| crystal | space group | functional | result |
|---|---|---|---|
| Ru$_{2}$Sb$_{3}$As | Pm, #6 | r2SCAN | Ru 4d PDOS per atom integrated over occupied states 7.5; ruthenium 4d band centre (filled states only, valence band top at zero) -2.39 eV; Sb 5s PDOS per atom integrated over occupied states 1.6; antimony 5s band centre (filled states only, valence band top at zero) -9.44 eV; Sb 5p PDOS per atom integrated over occupied states 3.2; antimony 5p band centre (filled states only, valence band top at zero) -3.33 eV |
| TlNiIO$_{6}$ | P312, #149 | r2SCAN | I 5p PDOS per atom integrated over occupied states 1.5; normalized first moment of the occupied I 5p projected density of states about E$_{F}$ -7.18 eV; O 2p PDOS per atom integrated over occupied states 4.9; normalized first moment of the occupied O 2p projected density of states about E$_{F}$ -3.61 eV |